Computed values

rutile-phase TiO$_{2}$ doped substitutionally with 1 Al in place of Ti and interstitially with 1 H per 8 formula units, lowest-energy configuration found, (101) film coherently strained to SnO$_{2}$, space group P1, ideal rutile axes
functional: DFT (LDA)
remark: the same calculation in r2SCAN+rVV10 missed its lab check; for one orientation of the dopants; the cell is polar, so this may be a frozen ferroelectric's response; r2SCAN+rVV10 missed a lab check of how strain shifts anatase's soft mode; undoped rutile TiO2 comes out much too soft
wavenumber of the soft transverse optical phonon polarised along a: 68 1/cm
frequency of the soft mode polarized along b: 97 1/cm
soft-mode frequency (E ∥ c): 68 1/cm
soft-mode fraction of the ionic dielectric tensor component ε$_{ion}$,aa: 0.29
proportion of the ionic dielectric response along b arising from the soft phonon: 0.20
fraction of the c-axis ionic permittivity due to the soft mode: 0.23

Ti-site co-substituted CaTiO$_{3}$ perovskite (1 Al + 1 Nb, 8-f.u. cell), lowest-energy config. found, stress = 0, SG P$\bar{1}$, pseudocubic a ≤ b ≤ c
functional: DFT (LDA)
remark: the same calculation in r2SCAN+rVV10 missed its lab check
wavenumber of the soft transverse optical phonon polarised along a: 98 1/cm
frequency of the soft mode polarized along b: 97 1/cm
soft-mode frequency (E ∥ c): 95 1/cm
soft-mode fraction of the ionic dielectric tensor component ε$_{ion}$,aa: 0.21
proportion of the ionic dielectric response along b arising from the soft phonon: 0.12
fraction of the c-axis ionic permittivity due to the soft mode: 0.23

rutile TiO$_{2}$ with 1 Ti replaced by Al and 1 O by F in a supercell of 8 formula units, lowest-energy configuration found, (101) film coherently strained to MoO$_{2}$, space group P1, ideal rutile axes
functional: DFT (LDA)
remark: the same calculation in r2SCAN+rVV10 missed its lab check; functionals disagree on how polar it is; for one orientation of the dopants; the cell is polar, so this may be a frozen ferroelectric's response; r2SCAN+rVV10 missed a lab check of how strain shifts anatase's soft mode; undoped rutile TiO2 comes out much too soft
wavenumber of the soft transverse optical phonon polarised along a: 27 1/cm
frequency of the soft mode polarized along b: 27 1/cm
soft-mode frequency (E ∥ c): 27 1/cm
soft-mode fraction of the ionic dielectric tensor component ε$_{ion}$,aa: 0.11
proportion of the ionic dielectric response along b arising from the soft phonon: 0.42
fraction of the c-axis ionic permittivity due to the soft mode: 0.22

Ruddlesden-Popper Sr3Ti2O7 with 1 La for Sr and 1 Al for Ti in 2 formula units, lowest arrangement found, stress-free, space group Pm, the ideal Ruddlesden-Popper cell's axes a ≤ b
functional: DFT-PBEsol
remark: the same calculation in r2SCAN+rVV10 missed its lab check; functionals disagree on whether it's polar; the cell is polar, so this may be a frozen ferroelectric's response
wavenumber of the soft transverse optical phonon polarised along a: 44 1/cm
frequency of the soft mode polarized along b: 44 1/cm
soft-mode frequency (E ∥ c): 200 1/cm
soft-mode fraction of the ionic dielectric tensor component ε$_{ion}$,aa: 0.14
proportion of the ionic dielectric response along b arising from the soft phonon: 0.14
fraction of the c-axis ionic permittivity due to the soft mode: 0.11

rutile TiO2 with 2 Sc for Ti and 1 Mo for Ti in 8 formula units, lowest arrangement found, stress-free, space group Imm2, the ideal rutile cell's axes a ≤ b
functional: DFT-PBEsol
remark: the same calculation in r2SCAN+rVV10 missed its lab check; the cell is polar, so this may be a frozen ferroelectric's response; undoped rutile TiO2 comes out much too soft
wavenumber of the soft transverse optical phonon polarised along a: 91 1/cm
frequency of the soft mode polarized along b: 91 1/cm
soft-mode frequency (E ∥ c): 95 1/cm
soft-mode fraction of the ionic dielectric tensor component ε$_{ion}$,aa: 0.30
proportion of the ionic dielectric response along b arising from the soft phonon: 0.30
fraction of the c-axis ionic permittivity due to the soft mode: 0.28

rutile cell of 8 TiO$_{2}$ formula units with 2 Ti replaced with Al and 1 O atom removed, most stable candidate in the search, +1% biaxially strained (100) layer with P1 symmetry, rutile prototype axes
functional: DFT (LDA)
remark: the same calculation in r2SCAN+rVV10 missed its lab check; r2SCAN+rVV10 missed a lab check of how strain shifts anatase's soft mode; undoped rutile TiO2 comes out much too soft
wavenumber of the soft transverse optical phonon polarised along a: 270 1/cm
frequency of the soft mode polarized along b: 270 1/cm
soft-mode frequency (E ∥ c): 128 1/cm
soft-mode fraction of the ionic dielectric tensor component ε$_{ion}$,aa: 0.15
proportion of the ionic dielectric response along b arising from the soft phonon: 0.14
fraction of the c-axis ionic permittivity due to the soft mode: 0.29

BaTiO$_{3}$ in its perovskite form, (001) film clamped to the lattice of SrMoO3, space group Cm, pseudocubic axes a ≤ b
functional: DFT-PBEsol
remark: the same calculation in r2SCAN+rVV10 missed its lab check; the cell is polar, so this may be a frozen ferroelectric's response; r2SCAN+rVV10 missed a lab check of how strain shifts anatase's soft mode
wavenumber of the soft transverse optical phonon polarised along a: 124 1/cm
frequency of the soft mode polarized along b: 124 1/cm
soft-mode frequency (E ∥ c): 147 1/cm
soft-mode fraction of the ionic dielectric tensor component ε$_{ion}$,aa: 0.60
proportion of the ionic dielectric response along b arising from the soft phonon: 0.60
fraction of the c-axis ionic permittivity due to the soft mode: 0.22

anatase TiO2 with 4 Ga for Ti and 2 O vacancies in 8 formula units, lowest arrangement found, stress-free, space group P1, the ideal anatase cell's axes a ≤ b
functional: DFT (LDA)
remark: the same calculation in r2SCAN+rVV10 missed its lab check; the anatase cell is probably only metastable; the anatase cell is partly reconstructed
wavenumber of the soft transverse optical phonon polarised along a: 261 1/cm
frequency of the soft mode polarized along b: 295 1/cm
soft-mode frequency (E ∥ c): 235 1/cm
soft-mode fraction of the ionic dielectric tensor component ε$_{ion}$,aa: 0.18
proportion of the ionic dielectric response along b arising from the soft phonon: 0.10
fraction of the c-axis ionic permittivity due to the soft mode: 0.14

rutile TiO$_{2}$ with 4 Al_Ti and 2 V_O per 8-f.u. cell, minimum-energy configuration among those examined, no residual stress, sp. gr. P1, rutile parent-cell axes (a ≤ b)
functional: DFT-PBEsol
remark: the same calculation in r2SCAN+rVV10 missed its lab check; the rutile cell is probably only metastable; undoped rutile TiO2 comes out much too soft
wavenumber of the soft transverse optical phonon polarised along a: 130 1/cm
frequency of the soft mode polarized along b: 112 1/cm
soft-mode frequency (E ∥ c): 380 1/cm
soft-mode fraction of the ionic dielectric tensor component ε$_{ion}$,aa: 0.18
proportion of the ionic dielectric response along b arising from the soft phonon: 0.27
fraction of the c-axis ionic permittivity due to the soft mode: 0.13

Zr-doped SrTiO$_{3}$ perovskite (1 Zr replacing Ti per 4 f.u.), P1 phase, (110) film, biaxial strain of +2%, a ≤ b in pseudocubic notation
functional: r²SCAN+rVV10
remark: this method missed its lab check; for one orientation of the dopants; the cell is polar, so this may be a frozen ferroelectric's response; r2SCAN+rVV10 missed a lab check of how strain shifts anatase's soft mode; omits the quantum motion that keeps real SrTiO3 non-polar
wavenumber of the soft transverse optical phonon polarised along a: 45 1/cm
frequency of the soft mode polarized along b: 160 1/cm
soft-mode frequency (E ∥ c): 271 1/cm
soft-mode fraction of the ionic dielectric tensor component ε$_{ion}$,aa: 0.22
proportion of the ionic dielectric response along b arising from the soft phonon: 0.12
fraction of the c-axis ionic permittivity due to the soft mode: 0.26

Sr$_{4}$Ti$_{3}$O$_{10}$ (Ruddlesden-Popper), (001) film at +2% biaxial strain, space group Aea2, the ideal Ruddlesden-Popper cell's axes a ≤ b
functional: r²SCAN+rVV10
remark: this method missed its lab check; the cell is polar, so this may be a frozen ferroelectric's response; r2SCAN+rVV10 missed a lab check of how strain shifts anatase's soft mode
wavenumber of the soft transverse optical phonon polarised along a: 111 1/cm
frequency of the soft mode polarized along b: 111 1/cm
soft-mode frequency (E ∥ c): 180 1/cm
soft-mode fraction of the ionic dielectric tensor component ε$_{ion}$,aa: 0.49
proportion of the ionic dielectric response along b arising from the soft phonon: 0.49
fraction of the c-axis ionic permittivity due to the soft mode: 0.26

TiO$_{2}$ (anatase, 8 f.u.) with La on 1 of the Ti sites and F on 1 of the O sites, stress-free Cm phase, most stable arrangement tested, ideal anatase frame with a ≤ b
functional: r²SCAN+rVV10
remark: this method missed its lab check; functionals give different space groups; the cell is polar, so this may be a frozen ferroelectric's response
wavenumber of the soft transverse optical phonon polarised along a: 142 1/cm
frequency of the soft mode polarized along b: 28 1/cm
soft-mode frequency (E ∥ c): 243 1/cm
soft-mode fraction of the ionic dielectric tensor component ε$_{ion}$,aa: 0.11
proportion of the ionic dielectric response along b arising from the soft phonon: 0.11
fraction of the c-axis ionic permittivity due to the soft mode: 0.16

rutile TiO2 with 1 Sn for Ti in 8 formula units, stress-free, space group C2/m, the ideal rutile cell's axes a ≤ b
functional: r²SCAN+rVV10
remark: this method missed its lab check; undoped rutile TiO2 comes out much too soft
wavenumber of the soft transverse optical phonon polarised along a: 44 1/cm
frequency of the soft mode polarized along b: 44 1/cm
soft-mode frequency (E ∥ c): 86 1/cm
soft-mode fraction of the ionic dielectric tensor component ε$_{ion}$,aa: 0.50
proportion of the ionic dielectric response along b arising from the soft phonon: 0.50
fraction of the c-axis ionic permittivity due to the soft mode: 0.57

BaSnO$_{3}$ in its perovskite form, (110) film at +2% biaxial strain, space group Cmmm, pseudocubic axes a ≤ b
functional: r²SCAN+rVV10
remark: this method missed its lab check; r2SCAN+rVV10 missed a lab check of how strain shifts anatase's soft mode
wavenumber of the soft transverse optical phonon polarised along a: 115 1/cm
frequency of the soft mode polarized along b: 115 1/cm
soft-mode frequency (E ∥ c): 125 1/cm
soft-mode fraction of the ionic dielectric tensor component ε$_{ion}$,aa: 0.25
proportion of the ionic dielectric response along b arising from the soft phonon: 0.24
fraction of the c-axis ionic permittivity due to the soft mode: 0.38

a (111) superlattice of perovskite SrTiO3 and CaTiO3, 1 and 3 cation planes in turn, stress-free, space group P21, pseudocubic axes a ≤ b ≤ c
functional: DFT-PBEsol
remark: the same calculation in r2SCAN+rVV10 missed its lab check; functionals disagree on how polar it is; the cell is polar, so this may be a frozen ferroelectric's response; omits the quantum motion that keeps real SrTiO3 non-polar
wavenumber of the soft transverse optical phonon polarised along a: 59 1/cm
frequency of the soft mode polarized along b: 83 1/cm
soft-mode frequency (E ∥ c): 83 1/cm
soft-mode fraction of the ionic dielectric tensor component ε$_{ion}$,aa: 0.95
proportion of the ionic dielectric response along b arising from the soft phonon: 0.58
fraction of the c-axis ionic permittivity due to the soft mode: 0.58

anatase TiO$_{2}$:Sc,Ta (1 Sc and 1 Ta at Ti sites, 16-formula-unit cell), most stable configuration found, fully relaxed cell, orthorhombic Pmm2, parent anatase axes with a ≤ b
functional: DFT-PBEsol
remark: the same calculation in r2SCAN+rVV10 missed its lab check
wavenumber of the soft transverse optical phonon polarised along a: 52 1/cm
frequency of the soft mode polarized along b: 104 1/cm
soft-mode frequency (E ∥ c): 308 1/cm
soft-mode fraction of the ionic dielectric tensor component ε$_{ion}$,aa: 0.17
proportion of the ionic dielectric response along b arising from the soft phonon: 0.12
fraction of the c-axis ionic permittivity due to the soft mode: 0.31